When a Zn atom (bonded to 4 O at 1.90 to 2.00 Å) in a-InGaZnO$_4$ obtained at a quenching rate of 3 K ps⁻¹ (non-defective cell, melt-quench realization 3) is calculated with r2SCAN (remark: such values missed their lab check; a learned potential made the glass), the quadrupole coupling C_Q of ⁶⁷Zn is -18.3 MHz and the field-gradient asymmetry η is 0.54.